DFT results

We ran r²SCAN+rVV10 on Y adatom on freestanding 1H-MoS2 (monolayer) with one Mo atom substituted by Re (activated state for permeation through the membrane) and found that its closest Y–Mo distance is 2.92 Å and its E_def of the sheet is 8.47 eV.